DFT results

crystal & space group & system & theory & distance between the Cd-S neighbours that the load stretches most (at 12.5% tensile strain) [Å] & distance between the Cd-S neighbours that the load stretches most (at 15% tensile strain) [Å] & distance between the Cd-S neighbours that the load stretches most (at 17.5% tensile strain) [Å] & distance between the Cd-S neighbours that the load stretches most (at 19.4% tensile strain) [Å] & distance between the Cd-S neighbours that the load stretches most (at 20% tensile strain) [Å] & distance between the Cd-S neighbours that the load stretches most (at 20.3% tensile strain) [Å] \\
\hline
CdS & P6$_{3}$mc & WZ, [10$\bar{1}$0] tension, other σ$_{ij}$ = 0 & r2SCAN meta-GGA & 2.639 & 2.673 & 2.714 & 2.752 & 2.754 & 2.759 \\